crystal; space group; theory; remark; result
PdHgP2O7; C2/c; r2SCAN + spin-orbit coupling; "The undoped crystal's own electrons and holes change the coefficient by 10 μV/K or more up to 10¹⁸ per cm³ at 900 K, and the second set's often at heavier doping and lower temperature too. Those values hang on the gap, and on giving electrons and holes the same relaxation time. r2SCAN usually makes a gap too narrow. HSE06 gives these bands a gap of 3.38 eV; The holes are so heavy that they may hop rather than move in bands, which the calculation assumes"; undoped conductivity over relaxation time (900 K) 0.00038 ×10¹⁸ per Ω m s
parkerite-type Bi2Pd3Se2; -; HSE06 + spin-orbit coupling; -; "undoped conductivity over relaxation time (best conducting, 300 K) 270 ×10¹⁸ per Ω m s; undoped conductivity over relaxation time (best conducting, 600 K) 270 ×10¹⁸ per Ω m s; undoped conductivity over relaxation time (best conducting, 900 K) 260 ×10¹⁸ per Ω m s; undoped conductivity over relaxation time (second, 300 K) 190 ×10¹⁸ per Ω m s; undoped conductivity over relaxation time (second, 600 K) 180 ×10¹⁸ per Ω m s; undoped conductivity over relaxation time (second, 900 K) 180 ×10¹⁸ per Ω m s"